Simulation summary

| formula | space group | system | method | remark | result |
|---|---|---|---|---|---|
| B3 BeS | - | +1% uniaxial strain along [110], other dimensions held | rSCAN | - | energy relative to the unstrained cell 0.775 meV/atom; uniaxial stress, positive in tension 1.964 GPa |
| C | Fd-3m | +1.6% uniaxial strain along [001] | PET-OMAD-S (machine-learned potential) | - | energy relative to the unstrained cell 4.233 meV/atom; uniaxial stress, positive in tension 14.93 GPa |
| TiSiC2 | P-4m2 | -2% biaxial strain in the (110) plane | PET-OMat-S (machine-learned potential) | - | energy relative to the unstrained cell 5.542 meV/atom; mean in-plane stress, positive in tension -3.945 GPa |
| 2H-ZnS | - | +2.25% biaxial strain in the (0001) plane | LDA | - | energy relative to the unstrained cell 9.218 meV/atom; mean in-plane stress, positive in tension 3.599 GPa |
| antifluorite Li2O | - | +2.4% biaxial strain in the (111) plane, other dimensions held | PET-OMat-S (machine-learned potential) | - | energy relative to the unstrained cell 5.773 meV/atom; mean in-plane stress, positive in tension 4.411 GPa |
| PtS | P42/mmc | -3% biaxial strain in the (001) plane | r2SCAN+rVV10 | - | energy relative to the unstrained cell 18.38 meV/atom; mean in-plane stress, positive in tension -5.313 GPa |
| D022 Al3Ti | I4/mmm | +1.5% biaxial strain in the (001) plane, other dimensions held | EAM (force field) | doubtful: it relaxed to a cell whose proportions differ from the given one's by over 8% | energy relative to the unstrained cell 5.844 meV/atom; mean in-plane stress, positive in tension 3.553 GPa |